DFT results

According to OFR2, neutral antisite Se on the Ti sublattice (site 1 of 3) in ZrTi3C2Se2 (space group P3m1) (32-site supercell, all Δμ = 0 relative to the elemental phases) (remark: doubtful: it includes the strain energy of another functional's geometry) has a defect formation energy of 5.62 eV. At the DFT-r2SCAN level, the (101) surface of SrNi4In2 (space group I4/mcm) (8.3 Å film) shows a mean distance to the nearest neighbour of 2.501 Å, a distance between the film's outermost nuclei of 7.554 Å and a shortest distance between two atoms of 2.258 Å.